Crystal, Space group, Case, Theory, Remark, Result
AuSr2LiO4, P4/mmm, -, B3PW91, -, calculated lowest direct bandgap 3.234 eV
InV3O6, R3, -, MACE-MPA-0 (machine-learned potential), -, Voigt–Reuss–Hill shear modulus 57.74 GPa; Hill-averaged Young's modulus 157.0 GPa; elastic constant C11 277.5 GPa; elastic constant C12 171.5 GPa; elastic constant C13 137.6 GPa; elastic constant C33 241.0 GPa
Al4CuPd2, P4/mmm, -, DFT (PBEsol), without LO-TO splitting, maximum zone-center phonon frequency (no LO-TO splitting) 328 1/cm
Cd2MgS2Se, Imm2, -, HSE06 hybrid DFT, -, calculated lowest direct bandgap 2.442 eV
VPd, Pmma, -, rev-vdW-DF2, -, volume per atom 14.1 A^3/atom
AlTaCd2B8, P6/mmm, -, rev-vdW-DF2, -, volume per atom 10.5 A^3/atom
SnLuSbTe4, R3m, -, HSE06 hybrid DFT, -, calculated energy band gap 0.66 eV
ZnBeTeS, Pm, -, DFT (PBEsol), doubtful, orientationally averaged effective hole mass (harmonic average) 0.474 m_0
Ni2GeO4, Fd-3m, -, r²SCAN+rVV10, -, total magnetic moment per atom 0.57 μB per atom
Co2YCaGe2, C2/m, -, N12, -, volume per atom 17.7 A^3/atom
hcp iron, P63/mmc, -1.5% biaxial strain in the (11-20) plane, r2SCAN meta-GGA, -, density of electronic states g(E) within roughly 0.2 eV on either side of the Fermi level 1.105 states/eV per atom; mean carrier speed at the Fermi energy 3.934 10⁵ m/s; E(ε) − E(0) 9.479 meV per atom; mean in-plane normal stress in the tension-positive convention -10.65 GPa
GaVF6, R-3, +0.75% biaxial strain in the (0001) plane, r2SCAN meta-GGA, -, largest on-site spin moment 1.655 μ_B; E(ε) − E(0) 0.180 meV per atom; mean in-plane normal stress in the tension-positive convention 0.314 GPa